* bare monoclinic-phase ZrO2 (-111) substrate, Cl atom (bonded to O of the surface) of reacted Cl2 (split into Cl (on O) and Cl (on Zr)), coverage 0.75 × 10¹⁴ cm⁻²: r²SCAN ΔSCF on r²SCAN+rVV10 geometries (remark: not checked against measurements; other products may be lower) initial-state component of the Cl 2p3/2 binding-energy shift with respect to Cl bonded to one other Cl in the free Cl2 molecule -0.28 eV
* H2O adsorbate on 4H-SiC(0001) with a complete Si–H termination layer, 1.02 intact molecules per nm²: RPA@PBEsol//r²SCAN+rVV10 (remark: not checked against measurements) adsorption energy, defined as E(adsorbate/surface) − E(surface) − E(free adsorbate) -0.05 eV
* decomposition of adsorbed CC(O)CHCO to adsorbed CHC(C)O and adsorbed CO on the Mo(111) surface: RPBE//rev-vdW-DF2 energy barrier for the surface reaction from the adsorbed initial state 0.80 eV
* bare, unpassivated (110) NiAl, surface Ni atom (bonded to 6 Al and 4 Ni, and to C of the adsorbate; level with the adsorbate-free surface's top heavy atom) beside reacted Ni(CO)4 (split into C3NiO3 (on Al and Ni) and CO (on Ni)), coverage 1.08 × 10¹⁴ cm⁻²: r²SCAN on r²SCAN+rVV10 geometries (remark: other products may be lower) ground-state QTAIM charge of Ni -1.27 e, final-state Bader charge of Ni, including the core-hole charge -0.58 e